Calculated properties

Task: estimate the PBEsol result for hexagonal TiAl intermetallic in P6̄m2.
Answer: density of states within about 0.2 eV of the Fermi level 1.248 states/eV per atom, mean Fermi velocity 2.948 10⁵ m/s, Drude plasma energy (mean over directions) 4.696 eV, Drude plasma energy (in the basal plane) 5.140 eV, Drude plasma energy (along c) 3.650 eV and resistivity times mean free path, ρλ (mean over directions) 7.614 10⁻¹⁶ Ω m²

Task: estimate the LDA result for trigonal Hf₂NbCN₂ in P3̄m1.
Answer: density of states within about 0.2 eV of the Fermi level 0.303 states/eV per atom

Task: estimate the revPBE result for β-LiAl (under 20 GPa) (remark: doubtful).
Answer: density of states within about 0.2 eV of the Fermi level 0.150 states/eV per atom

Task: estimate the r²SCAN result for hexagonal molybdenum phosphide (MoP₂) in P6/mmm.
Answer: density of states within about 0.2 eV of the Fermi level 0.553 states/eV per atom and mean Fermi velocity 5.945 10⁵ m/s

Q: What does PBEsol give for tetragonal WCu₂Pt intermetallic in P4/mmm (at the lattice parameters of WMo₂Pt)?
A: The density of states within about 0.2 eV of the Fermi level is 1.397 states/eV per atom, the mean Fermi velocity is 2.464 10⁵ m/s, the Drude plasma energy (mean over directions) is 4.740 eV, the Drude plasma energy (in the basal plane) is 5.349 eV, the Drude plasma energy (along c) is 3.190 eV and the resistivity times mean free path, ρλ (mean over directions) is 7.304 10⁻¹⁶ Ω m².

Q: What does PBE give for Cu2PdH2 in I4/mmm (on the lattice of Li2PdH2)?
A: The density of states within about 0.2 eV of the Fermi level is 0.224 states/eV per atom.

Task: estimate the PBE+SOC result for hexagonal close-packed Lu (-1% uniaxial strain parallel to [0001]).
Answer: density of states within about 0.2 eV of the Fermi level 1.563 states/eV per atom and mean Fermi velocity 3.280 10⁵ m/s

Q: What does PBEsol give for tetragonal iridium oxide (IrO₂) in P4₂/mnm?
A: The density of states within about 0.2 eV of the Fermi level is 0.468 states/eV per atom, the Drude plasma energy (mean over directions) is 3.954 eV, the Drude plasma energy (in the basal plane) is 4.265 eV, the Drude plasma energy (along c) is 3.242 eV, the resistivity times mean free path, ρλ (mean over directions) is 11.82 10⁻¹⁶ Ω m² and the resistivity times mean free path, ρλ (in the basal plane) is 10.58 10⁻¹⁶ Ω m².

Task: estimate the r²SCAN result for tetragonal zirconium titanium carbide (ZrTi₂C₃) in I4/mmm.
Answer: density of states within about 0.2 eV of the Fermi level 0.125 states/eV per atom, Drude plasma energy (along c) 3.234 eV, resistivity times mean free path, ρλ (mean over directions) 32.82 10⁻¹⁶ Ω m², resistivity times mean free path, ρλ (in the basal plane) 35.32 10⁻¹⁶ Ω m² and resistivity times mean free path, ρλ (along c) 28.77 10⁻¹⁶ Ω m²

Q: What does LDA (VWN) give for hcp Cd in P63/mmc?
A: The density of states within about 0.2 eV of the Fermi level is 0.229 states/eV per atom, the mean Fermi velocity is 13.16 10⁵ m/s, the Drude plasma energy (mean over directions) is 8.027 eV, the Drude plasma energy (in the basal plane) is 7.709 eV, the Drude plasma energy (along c) is 8.627 eV and the resistivity times mean free path, ρλ (mean over directions) is 11.81 10⁻¹⁶ Ω m².

Task: estimate the r²SCAN result for δ-Al3Ni2 in P-3m1.
Answer: density of states within about 0.2 eV of the Fermi level 0.234 states/eV per atom

Task: estimate the PBE result for tetragonal TiRuAgAl intermetallic in I4̄m2.
Answer: density of states within about 0.2 eV of the Fermi level 0.692 states/eV per atom and mean Fermi velocity 3.313 10⁵ m/s

Task: estimate the PBEsol result for fcc Ca.
Answer: density of states within about 0.2 eV of the Fermi level 1.245 states/eV per atom, Drude plasma energy (mean over directions) 4.114 eV and resistivity times mean free path, ρλ (mean over directions) 11.80 10⁻¹⁶ Ω m²

Q: What does revPBE give for trigonal RuAgCu₂ intermetallic in P3m1?
A: The density of states within about 0.2 eV of the Fermi level is 0.810 states/eV per atom and the mean Fermi velocity is 4.231 10⁵ m/s.

Q: What does revPBE give for B2 ScAg (under 10 GPa)?
A: The density of states within about 0.2 eV of the Fermi level is 0.810 states/eV per atom, the mean Fermi velocity is 4.538 10⁵ m/s, the Drude plasma energy (mean over directions) is 5.270 eV and the resistivity times mean free path, ρλ (mean over directions) is 9.411 10⁻¹⁶ Ω m².

Task: estimate the PBE result for tetragonal Cd₂SnSSe₂ in I4mm (remark: doubtful).
Answer: density of states within about 0.2 eV of the Fermi level 0.146 states/eV per atom